Computed values

bare RuO2(110), etch step *OH + *OH → *O + H2O(g) (H2O forming from OH and a neighbouring OH; once the site has reacted with 2 HF), 1.18 nm² cell | r²SCAN+rVV10 (remark: r2SCAN+rVV10's magnetism here may be an artefact) | Bader charge of the reacting H atom at the transition state 0.62 e